DFT results

Formula & Space group & Functional & Result \\
\hline
tetragonal BaYS$_2$F & P4/mmm & r2SCAN+rVV10 & mean electron mass 0.40 m_e \\
orthorhombic CrPd$_2$Si$_3$ & Pmc2$_1$ & r²SCAN & states at the Fermi level per eV per atom of its element (Cr 3d) 0.38; states at the Fermi level per eV per atom of its element (Pd 4d) 0.12; states at the Fermi level per eV per atom of its element (Si 3p) 0.13 \\
indium beta-alumina (InAl$_{11}$O$_{17}$) & - & r2SCAN shifted to the HSE06 gap & refractive index at long wavelengths 1.74; electronic permittivity 3.01; refractive index at 589 nm 1.76; birefringence at long wavelengths 0.001; birefringence at 589 nm 0.006; Abbe number 37 \\
monoclinic C$_{20}$H$_{10}$Cl$_2$N$_2$ & C2/c & r2SCAN+rVV10 & nearest neighbours (C–H) 1.08 Å; nearest neighbours (C–N) 1.32 Å; nearest neighbours (C–C) 1.37 Å; nearest neighbours (C–Cl) 1.72 Å \\